Simulation summary

We ran r2SCAN meta-GGA on LaIrSiP (space group P4/nmm) and found that its density of states N(E) averaged over approximately EF ± 0.4 eV is 0.316 states/eV per atom.